* amorphous SiO2 with 4.1 OH per nm², reaction O-H* + HfCp(OMe)3 → O-Hf(C5H5)(OMe)2* + MeOH (HfCp(OMe)3 = (cyclopentadienyl)trimethoxohafnium) at a full inhibitor layer of acetic acid (bound by AcOH + OH* → C2H3O2* + H2O; 3.4 per nm²), 1.45 nm² cell, gas at 10 Pa: transition-state theory on rev-vdW-DF2//r2SCAN+rVV10 (remark: not checked against measurements; one patch of a glass that a learned potential made; the slab has a lower form; with estimated vibrations) log10 of the net rate per site in s⁻¹ at 150 °C, ignoring competing reactions -5.1, log10 of the net rate per site in s⁻¹ at 250 °C, ignoring competing reactions -5.3, log10 of the net rate per site in s⁻¹ at 350 °C, ignoring competing reactions -5.4